[r2SCAN+U] NpInPbCl₆ in P-31c: net spin moment = 0.44 μB per atom
[r2SCAN+rVV10] PtSr₃I₃ in P2₁/m: net spin moment = 0.10 μB per atom
[DFT (r2SCAN)] PtNiFe₂ in Pmmm: net spin moment = 1.78 μB per atom
[r2SCAN+rVV10] Rb4Pa3US12 in Im-3m: net spin moment = 0.00 μB per atom